DFT results

Crystal	Symmetry	System	Functional	Remark	Result
cubic RuSi	Pm-3m	lanthanum substitutional on ruthenium	r2SCAN	-	Bader charge of La 0.82 e; magnetic moment of La 0 μB; relaxation volume 22.1 Å³; shortest La-Si distance 2.65 Å; shortest La-Ru distance 2.80 Å
hexagonal La<sub>2</sub>O<sub>3</sub>	P-3m1	germanium substitutional on lanthanum, net charge -3 e	r2SCAN	-	Bader charge of La (one atom 5.7 Å from the defect's centre) 2.07 e; Bader charge of La (one atom 5.8 Å from the defect's centre) 2.07 e
cubic Mo<sub>3</sub>Si	Pm-3n	lanthanum substitutional on silicon	r2SCAN	-	Bader charge of La 0.38 e; magnetic moment of La 0 μB; relaxation volume 15.1 Å³; shortest La-Mo distance 2.85 Å
interstitially incorporated La in amorphous Ti<sub>35</sub>Al<sub>15</sub>N<sub>50</sub>	-	relaxed from the largest voids, site-averaged	r2SCAN	a learned potential made the glass	Bader charge of La (at the easiest hop's saddle) 1.64 e; Bader volume of La (at the easiest hop's saddle) 19.3 Å³; magnetic moment of La (at the easiest hop's saddle) 0 μB; distance from La to its nearest atom (at the easiest hop's saddle) 2.35 Å
interstitially incorporated La in amorphous HfSiO<sub>4</sub>	-	charge state +3, averaged over cells	r2SCAN	a learned potential made the glass	Bader charge of La (at the start of migration) 2.29 e; net spin moment (at the start of migration) 0.0 μB; distance from La to its nearest atom (at the start of migration) 2.37 Å; strain energy of the glass (at the start of migration) 3.27 eV
NiSi	Pnma	La migration by the vacancy mechanism, on Si's site, paired with a vacancy of Si, axes b < a < c	r2SCAN	-	Bader charge of La (at the transition state) 1.31 e; magnetic moment of La (at the transition state) 0 μB; relaxation volume (at the transition state) 13.1 Å³; shortest La-Ni distance (at the transition state) 2.63 Å; shortest La-Si distance (at the transition state) 2.82 Å